First-principles data

- Rh3GeBi2 in Cmc21, (100) surface, 5.8 Å film: r2SCAN+SOC (remark: doubtful: it includes the strain energy of another functional's geometry) γ_surf 0.7 J/m^2
- Sr3Ca4Zn in P4/mmm, (110) surface, 8.2 Å film: DFT (LDA) (remark: doubtful: it includes the strain energy of another functional's geometry) γ_surf 0.7 J/m^2
- Sc5Rh4Sn(110) surface in P4/mmm, 4.4 Å film: DFT-HSE06 (remark: doubtful: it includes the strain energy of another functional's geometry) γ_surf 1.5 J/m^2
- CaRhSb2(100) surface in P4/nmm, 4.3 Å film: vdW-DF3-opt1 (remark: doubtful: it includes the strain energy of another functional's geometry) γ_surf 0.8 J/m^2